DFT results

Q: What does optB88-vdW give for a cubic K3Sb(110) slab (8.7 Å thick film) (remark: doubtful: it includes the strain energy of another functional's geometry)?
A: The surface energy γ is 0.46 J m-2.

Q: What does AM05 give for a HInO2(100) slab (Pmn21) (6.6 Å thick film) (remark: doubtful: it includes the strain energy of another functional's geometry)?
A: The surface energy γ is 1.16 J m-2.

Q: What does LDA give for the (001) surface of lithium titanium fluoride Li2TiF6 (P42/mnm) (8.9 Å thick film)?
A: The surface energy γ is 0.48 J m-2.

Task: estimate the PBEsol result for a rock-salt CdO(001) slab (11.7 Å thick film).
Answer: surface energy γ 0.68 J m-2
Experimentally, CdO (Fm-3m) has a mean surface energy of 0.5 J/m² (rough surface enthalpy from heat of dissolution of powder, heat of solution calorimetry).

Q: What does PBEsol give for the (001) surface of zirconium titanium nitride ZrTi4N5 (Immm) (15.2 Å thick film)?
A: The surface energy γ is 2.93 J m-2.

Task: estimate the r2SCAN result for a scheelite-type ZrGeO4(001) slab (10.5 Å thick film) (remark: doubtful: it includes the strain energy of another functional's geometry).
Answer: surface energy γ 1.13 J m-2

Task: estimate the PBEsol result for a HfZrCN(11-20) slab (R3m) (9.7 Å thick film).
Answer: surface energy γ 3.38 J m-2

Q: What does PBE give for a rhombohedral Al4C3(11-20) slab (5.0 Å thick film)?
A: The surface energy γ is 1.93 J m-2.

Task: estimate the PET-MAD-S 1.6 (machine-learned potential) result for the (010) surface of gallium aluminum sulfide GaAlS3 (Cm) (3.6 Å thick film).
Answer: surface energy γ 0.41 J m-2

Q: What does r2SCAN give for a MgPbSeTe(11-20) slab (R3m) (6.4 Å thick film)?
A: The surface energy γ is 0.50 J m-2.

Q: What does EAM (force field) give for the (11-20) surface of L11 NiCu (R-3m) (6.2 Å film)?
A: The surface energy γ is 1.86 J m-2.

Q: What does r2SCAN give for the (11-20) surface of gallium aluminum antimonide GaAlSb2 (R3m) (8.8 Å thick film) (remark: doubtful: it includes the strain energy of another functional's geometry)?
A: The surface energy γ is 0.60 J m-2.

Q: What does PBE give for the (11-20) surface of CdPb intermetallic (P-6m2) (10.2 Å thick film) (remark: doubtful: it includes the strain energy of another functional's geometry)?
A: The surface energy γ is 0.28 J m-2.

Task: estimate the RPBE result for the (11-20) surface of Ge2SiC (P3m1) (5.4 Å film) (remark: doubtful: it includes the strain energy of another functional's geometry).
Answer: surface energy γ 0.70 J m-2

Q: What does PBEsol give for a Ti(111) slab (Fm-3m) (4.7 Å thick film) (remark: doubtful: it includes the strain energy of another functional's geometry)?
A: The surface energy γ is 1.90 J m-2.
Measurements on Ti (phase not stated) find a mean surface energy of 1.69 J/m² (at melting point).

Q: What does PET-OMat-S (machine-learned potential) give for the (001) surface of Hf2ZrC3 (Immm) (14.7 Å film)?
A: The surface energy γ is 3.31 J m-2.

Q: What does PBEsol give for the (11-20) surface of Cr2SbTe (P-6m2) (4.0 Å film)?
A: The surface energy γ is 0.68 J m-2.

Task: estimate the BLYP result for a MgCdSSe(11-20) slab (P3m1) (6.3 Å thick film) (remark: doubtful: it includes the strain energy of another functional's geometry).
Answer: surface energy γ 0.34 J m-2

Task: estimate the r2SCAN result for a HfSiSe(100) slab (P4/nmm) (8.9 Å thick film) (remark: doubtful: it includes the strain energy of another functional's geometry).
Answer: surface energy γ 1.89 J m-2

Q: What does PET-MAD-S 1.6 (machine-learned potential) give for the (100) surface of MoGeSi (Cmmm) (7.0 Å film)?
A: The surface energy γ is 1.83 J m-2.

Task: estimate the PBEsol result for the (010) surface of palladium nickel germanide PdNiGe2 (P21/m) (7.0 Å thick film).
Answer: surface energy γ 1.50 J m-2

Task: estimate the PBEsol result for a Nb2CN(11-20) slab (R-3m) (7.8 Å thick film).
Answer: surface energy γ 2.96 J m-2

Q: What does MS2 give for the (11-20) surface of Al2PAs (R3m) (17.9 Å film) (remark: doubtful: it includes the strain energy of another functional's geometry)?
A: The surface energy γ is 0.95 J m-2.

Task: estimate the MACE-MPA-0 (machine-learned potential) result for the (100) surface of TaMo2 intermetallic (Fmmm) (9.5 Å thick film).
Answer: surface energy γ 3.37 J m-2

Task: estimate the PBE result for the (110) surface of InBi (F-43m) (4.8 Å film).
Answer: surface energy γ 0.21 J m-2

Task: estimate the PBE result for the (110) surface of L10 PtNi (P4/mmm) (3.8 Å film) (remark: doubtful: it includes the strain energy of another functional's geometry).
Answer: surface energy γ 2.35 J m-2

Task: estimate the SevenNet-0 (machine-learned potential) result for the (010) surface of α-PbO2-type GeO2 (Pbcn) (5.4 Å film).
Answer: surface energy γ 0.96 J m-2

Task: estimate the PBE result for the (11-20) surface of tantalum niobium nitride TaNbN2 (P-6m2) (5.9 Å thick film) (remark: doubtful: it includes the strain energy of another functional's geometry).
Answer: surface energy γ 2.57 J m-2

Q: What does PET-OMat-S (machine-learned potential) give for the (001) surface of orthorhombic NiGe (Pnma) (11.5 Å film)?
A: The surface energy γ is 1.24 J m-2.

Task: estimate the r2SCAN result for the (001) surface of rutile (TiO2) (8.8 Å thick film).
Answer: surface energy γ 1.34 J m-2
As measured, TiO2 (rutile, P42/mnm) has a mean surface energy of 2.2 J/m² (anhydrous surface).

Q: What does LDA give for the (110) surface of sodium lithium selenide NaLiSe (F-43m) (4.6 Å thick film) (remark: doubtful: it includes the strain energy of another functional's geometry)?
A: The surface energy γ is 0.38 J m-2.

Task: estimate the PET-OMat-S (machine-learned potential) result for the (010) surface of ZrGe2 (Cmcm) (22.3 Å film).
Answer: surface energy γ 1.17 J m-2